Mg15V2O18 (C2, monoclinic) was studied in r²SCAN+U, where its largest atomic moment equals 1.49 μB, its magnetisation equals 0.00 T and its lead of parallel spins over the best other order equals -67 meV per magnetic atom. Within r2SCAN meta-GGA, a He interstitial defect in GaAsO4 (I-4, tetragonal) is found to have a binding energy of one added He atom of -0.18 eV, a volume that one added He atom takes up of 8.1 Å³ and a change of the cell's net moment with one He atom added of 0.00 μB. Within r²SCAN, without spin-orbit coupling, over all directions, Pb16HgZr15O48 (P1, triclinic) is found to have a mean electron mass of 17.94 m_e. Ti5Te8 (R3, rhombohedral) was studied in GGA-PBEsol, where its net moment equals 0.0 μB/atom. the Mn3Al (0 0 1) surface (I4/mmm, tetragonal) was studied in r2SCAN meta-GGA, where its surface energy equals 1.9 J/m2. CuInSiS4 (Cmcm, orthorhombic) was studied in r²SCAN+rVV10, where its volume equals 20 Å³/atom. Within r2SCAN meta-GGA, KCu6O8 (Pmmm) (remark: with most of the surface rearranged) is found to have a mean surface energy of the equilibrium shape of 0.49 J/m², a share of the equilibrium shape on its main form of face of 46 %, a flatness of the equilibrium shape of 2.31, an elongation of the equilibrium shape of 1.29, a sphericity of the equilibrium shape of 0.77 and a formation energy of a 5 nm particle of -0.752 eV per atom. Within r2SCAN meta-GGA, ThSiSeS3 (C2, monoclinic) is found to have a volume of 25 Å³/atom.